Simulation summary

crystal  symmetry  functional  result
Rb3Y3NpO8  #166  r2SCAN  energy above hull 37 meV/atom; cohesive energy 5.85 eV/atom; density 5.33 g/cm³; formation energy with spin-orbit coupling -3.068 eV/atom
Ni3Rh2B2  #12  r2SCAN  unscreened plasma energy of free electrons 4.03 eV; least unscreened plasma energy over polarisations 3.72 eV; lowest plasmon 23.38 eV; plasmonic quality −ε1/ε2 at 633 nm 0.37; sunlight absorbed by an opaque piece 35 %; daylight through a 10 nm film 25 %